Computed values

DFT-HSE06 gives the (100) surface of MgCd2Hg2Se5 (I-4m2) (8.6 Å film) a calculated smallest direct gap of 1.759 eV.

DFT-HSE06 gives the (11-20) La2CoRhO6 surface (No. 148) (d_slab = 5.6 Å) a calculated band gap of 1.6 eV.

HSEsol+SOC predicts that the (110) surface of WRuGe2 (Fm-3m) (4.3 Å film) has a work function of 4.8 eV.

DFT (LDA) predicts that a neutral gold vacancy (VAu) (next to 1 Au, 4 Cu, 4 Sb and 1 Sn) in Au2Cu2SnSb (No. 107) (30 atoms per supercell) has a density of states within about 0.4 eV of the Fermi level of 0.343 states/eV per atom.